DFT results

GaAlSb2 (P-4m2), W on Ga's site, an ordered alloy / DD-RSH-CAM / shortest W–Sb bond length, q = +1 2.65 Å / displacement of W from the lattice site in charge state +1 0.05 Å / shortest W–Sb bond length, q = 0 2.68 Å / displacement of W from the lattice site in charge state 0 0.11 Å / shortest W–Sb bond length, q = -1 2.69 Å / displacement of W from the lattice site in charge state -1 0.07 Å